Crystal & Symmetry & Theory & Remark & Result \\
\hline
Ti$_{3}$Co$_{20}$B$_{6}$ & Fm$\bar{3}$m, #225 & r2SCAN meta-GGA & - & volume 10 Å³ per atom \\
Sm(OH)$_{3}$ & P6$_{3}$/m, #176 & r²SCAN+rVV10 & 4f levels left out & computed VBM–CBM gap 4.3 eV \\
La$_{2}$Al$_{4}$O$_{9}$ & Pbam, #55 & r2SCAN meta-GGA & - & electronic part of the relative permittivity at the r²SCAN level 3.54 \\
CdGa4As4S & R3m & TASK & - & excess of the minimum direct energy gap over E$_{g}$ (DFT, TASK functional) 0.00 eV \\